1. cleavage of the Si–O bond in Si(CH3)(OH)2-OH, a molecular model of low-k organosilicate glass, by aqueous HF, plus 3 explicit H2O, etchant conc. 1 M, proceeding associatively: PBE0-D3(BJ)/SMD//B3LYP-D4 (remark: this method missed its lab check) ΔG‡ at 25 °C (maximum rise in G from the reactants or any prior minimum) 74.7 kJ/mol, log10 of the per-bond transition state theory rate in s⁻¹ at 25 °C in 1 M etchant -0.3
2. clean GaN(0001)-(2×2) with Ga adatoms, neutral O atom on N's site, 1.05 nm² simulation cell: RPBE//r2SCAN+rVV10 (remark: r2SCAN+rVV10 missed its lab check; may include the trapping of the dopant's carrier; the polar slab has an unscreened field) E(layer 2) − E(layer 6) -1.29 eV, energy change on moving the atom from the sixth to the fourth layer -0.21 eV
3. polar Pca2₁ phase of HfO2 with 3.12 cat.% Be and compensating vacancies on 1.56% of O sites, cell and ions relaxed to zero stress, single Hf31BeO63 SQS cell: r2SCAN εr^S (static, mean) 21.7, ε11^S (static, a = long axis) 18.9, strain-clamped static dielectric constant εbb 23.5, low-frequency dielectric constant along [001], the polar axis, at constant strain 22.6
4. amorphous In-Ga-Zn oxide (In:Ga:Zn = 4:2:3), O atom (bonded to 2 In and 2 Ga; to 2 In and 1 Ga without the defect; 3.70 Å from the defect) at an O vacancy (charge +2; the missing O was bonded to 1 In, 1 Ga and 1 Zn; nearest metals Zn at 2.0 Å, Ga at 2.5 Å, In at 2.5 Å, Zn at 3.2 Å and Ga at 3.6 Å): r2SCAN (remark: such values missed their lab check; a learned potential made the glass) ¹⁷O C_Q 2.43 MHz, EFG tensor asymmetry 0.65
5. formation of the TaHF2⁺/H⁻ ion pair in electron collisions with free TaH2F2 molecules: ωB97M-V//ωB97X-D3(BJ) (remark: not checked against measurements) Eth (thermochemical, 0 K) 10.44 eV
6. the transition state of the gas-phase reaction HF + SiH3OSiOSiH3 → SiHF(OSiH3)2, singlet path; second reactant: a molecular model of a twofold Si, which is a silylene; surface modeled: silica: ωB97X-D3(BJ) H···F separation in the bond undergoing cleavage 1.18 Å, H–F Mayer BO (bond being broken) 0.43, r(H–Si) for the bond being formed 1.65 Å, Mayer bond order (MBO) of the H–Si bond being formed 0.56, r(Si–F) for the bond being formed 2.00 Å, Mayer bond order (MBO) of the Si–F bond being formed 0.44
7. a-Si3N4 slab terminated by NH2 (4.3 nm⁻²) and NH (4.3 nm⁻²), reaction [C2H3O2]* + HfCp(OMe)3 → OMe* + [C2H3O2]Hf(C5H5)(OMe)2 (HfCp(OMe)3 = (cyclopentadienyl)trimethoxohafnium) at a full inhibitor layer of acetic acid (bound by AcOH + NH2* → C2H3O2* + NH3; 4.3 per nm²), less one molecule per cell,, 1.16 nm² supercell, gas pressure 10 Pa: transition-state theory on optB88-vdW//r2SCAN+rVV10 (remark: not checked against measurements; its edge-sharing tetrahedra may be unusually reactive; one patch of a glass that a learned potential made; the slab has a lower form; with estimated vibrations) decadic logarithm of the rate coefficient in s⁻¹ for reaction out of the adsorbed state at 250 °C -8.4
8. methylated amorphous SiO2 (a model of SiOCH), with 2.8 Si-CH3 and 1.4 OH per nm², TiBr4 adsorbed on a full inhibitor layer of (dimethylamino)trimethylsilane (bound by SiMe3(NMe2) + H* → SiC3H9* + C2H7N; 0.7 per nm²), 1.45 nm² cell: optB88-vdW//r2SCAN+rVV10 (remark: not checked against measurements; one patch of a glass that a learned potential made; the slab may have a lower form) molecular ΔE_ads (negative for binding) -0.69 eV
9. aqueous cleavage of the Si-N bond of Si(OPO(OH)2)(OH)2-NHSiH3 (a cluster model of nitride in phosphoric acid) by HF with H3O⁺, 1 M pre-complexed etchant, +3 explicit H2O, associative route: PBE0-D3(BJ)/SMD//B3LYP-D4 (remark: this method missed its lab check; the change with temperature is unreliable; ωB97M-V's Si-N barriers are far below those from measured etch rates) decadic logarithm of the Eyring–Polanyi rate per bond in s⁻¹ at 80 °C with the pre-formed etchant complex at 1 mol dm⁻³ 10.3
10. (001)-oriented SrTiO3/CaZrO3 perovskite superlattice, 1 and 1 cation planes in turn, stress-free, space group Pc, pseudocubic axes a ≤ b: PBEsol on r2SCAN+rVV10 geometries (remark: not checked against measurements) mean Born effective charge Z*aa of Sr 2.51 e, average Sr Born charge Z* parallel to b 2.51 e, ⟨Z*cc⟩ of Sr 2.50 e, mean Born effective charge Z*aa of Ca 2.49 e, average Ca Born charge Z* parallel to b 2.49 e, ⟨Z*cc⟩ of Ca 2.47 e
11. a single Ir adatom on Co(0001): r2SCAN+rVV10 (remark: this method missed its lab check on metal adatoms) adatom binding energy relative to the free atom (negative = bound) -5.848 eV
12. monoclinic HfO2 (P21/c), interstitial Ta, charge -2, spin 1/2, about C1 symmetry, nucleus: Hf with 7 O at 2.11 to 2.27 Å, 3.23 Å from the atom with the most spin: DD-PBE0 on HSE06 geometries (remark: hardly checked against measurements for such a metal; this charge is never the stable one; the orbital term is left out, and may be large; the isotropic part lacks core polarization) Hf-177 isotropic HFCC 1.74 MHz, axial hyperfine constant b of hafnium-177 with A∥ = a + 2b 4.11 MHz
13. pristine TiN(100), ordered monolayer of the carboxylic acid C5H10O2 (R-COOH → RCOO* + ½ H2, R = butyl), 2-molecule cell, 4.48 molecules/nm²: rev-vdW-DF2 (remark: not checked against measurements) reaction energy per molecule relative to the uncoated surface and gas-phase molecules (negative = favorable) -2.56 eV, grafting energy per unit area from the vapour onto the ungrafted surface (negative = favourable) -11.5 eV/nm², work function of the bare surface 3.19 eV
14. gas-phase dissociation ZnCl(OiPr) → Zn(OiPr) + Cl: ωB97M-V//ωB97X-D3(BJ) (remark: not checked against measurements) D_0 4.51 eV
15. P42/nmc tetragonal Hf0.5Zr0.5O2, Sb on 18.8% of cation sites, compensating O vacancies on 4.69% of O sites, cell and ions relaxed to zero stress, single Hf13Zr13Sb6O61 SQS cell: LDA (remark: not checked against measurements; the tetragonal cell is distorted, and is tetragonal only on average) computed bandgap energy (counting any defect levels) 2.5 eV
16. a free-standing (111) film of 4 cation layers cut from monoclinic (P21/c) Hf0.5Zr0.5O2, Hf and Zr in alternate planes, bare: r2SCAN+rVV10 (remark: not checked against measurements) distance between cation planes 1 and 2, counting inward from the surface (average of top and bottom faces) 2.822 Å, distance between cation planes 2 and 3, counting inward from the surface (average of top and bottom faces) 2.835 Å
17. CH3C(C)CH2* dissociation to CH2CC* + CH3* on β-Mo2N(001) (Mo/N termination): rev-vdW-DF2 (remark: not checked against measurements; the program warned about an electronic state) reaction energy relative to isolated adsorbed species, without coadsorbate interactions 0.01 eV
18. O_i in a-In-Ga-Zn-O (In:Ga:Zn = 10:1:1), site hosting a peroxo group at defect charge 0, one O having In neighbors at 2.29 and 2.37 Å, its partner Zn at 2.07 Å and In at 2.18 and 2.30 Å: HSE06 (remark: a learned potential made the glass; not checked against measurements, and a related check on crystals missed; the RPA puts such levels lower in energy; one site in one model) transition level ε(0/−2) measured down from the CBM 0.65 eV
19. aqueous oxidation of the Si-H bond of SiH(SiH3)2-H (a cluster model of silicon) by H2O2 with HCl, 3 additional explicit water molecules, 1 M preassociated etchant, single-step oxidation: r2SCAN-D4/SMD//B3LYP-D4 (remark: this method missed its lab check; the change with temperature is unreliable) decadic logarithm of the Eyring–Polanyi rate per bond in s⁻¹ at 80 °C with the pre-formed etchant complex at 1 mol dm⁻³ -1.2
20. the reaction HCN* → CN* + H* on Si-terminated NbSi2(10-12): harmonic transition-state theory on rev-vdW-DF2 (remark: this method missed its lab check on barriers; the surface itself rearranges; the barrier may be far too high, as the path may not begin at the reactant's lowest pose) log10(kf/s⁻¹) at 200 °C 2.8, log10(kf/s⁻¹) at 300 °C 4.8, log10(kf/s⁻¹) at 400 °C 6.2, log10 kb (s⁻¹ per site, unit coverages) at 300 °C 6.4, log₁₀ of the surface reaction probability per collision from the gas phase at 300 °C 0.0
21. bare TiN(100) vs. a-SiO2, σ(OH) = 4.1 nm⁻², initial uptake of tricarbonyl(trimethylenemethane)ruthenium after the inhibitor CF3COOH (100 Pa; a full layer wherever it stays), precursor gas at 10 Pa: transition-state theory on rev-vdW-DF2//r2SCAN+rVV10 (no better than guessing on published processes) (remark: this method missed its lab check on sticking probabilities; first steps on ideal surfaces, not a film's selectivity; one patch of a glass that a learned potential made; the limits are for a further step that takes 1 s or no time; the reference surface relaxed to a lower form; the slab has a lower form; this approach missed its lab check on selectivity; uptake on TiN(100) may be too low) lower bound on log₁₀(r_TiN(100)/r_SiO2) at 250 °C -56.0, lower bound on log₁₀(r_TiN(100)/r_SiO2) at 350 °C -47.1, upper-bound log10 uptake-rate ratio TiN(100)/SiO2 at 250 °C -53.6, upper-bound log10 uptake-rate ratio TiN(100)/SiO2 at 350 °C -43.1
22. neutral Kr atom interacting with a neutral Zr atom in vacuum, lowest-energy electronic solution found, head-on encounter, energy as ECM: scalar-relativistic r2SCAN (remark: not checked against measurements) r_min at 300 eV 0.895 Å, r_min at 1000 eV 0.634 Å, r_min at 3000 eV 0.4543 Å
23. bare Mo(110) versus bare amorphous HfO2, initial uptake of MoO2Cl2 after the inhibitor (dimethylamino)trimethylsilane (100 Pa; a layer with a one-molecule gap in each cell wherever it stays, which leaves bare HfO2 with none), precursor gas at 10 Pa: transition-state theory on rev-vdW-DF2//r2SCAN+rVV10 (no better than guessing on published processes) (remark: this method missed its lab check on sticking probabilities; first steps on ideal surfaces, not a film's selectivity; one patch of a glass that a learned potential made; the limits are for a further step that takes 1 s or no time; this approach missed its lab check on selectivity; uptake on Mo(110) may be too high; uptake on bare HfO2 may be too high) lower limit of log10 of the uptake rate on Mo(110) over that on bare HfO2 (550 °C) 0.0, upper limit of log10 of the uptake rate on Mo(110) over that on bare HfO2 (550 °C) 3.3
24. Ru (P63/mmc, #194), vacancy-mediated migration of W, substituting for Ru, as a complex with a vacant Ru site: RPBE on r2SCAN geometries (remark: the same calculation in r2SCAN missed its lab check on differences between solutes) Q with thermal equilibrium vacancies 4.78 eV, Q at fixed vacancy concentration 2.13 eV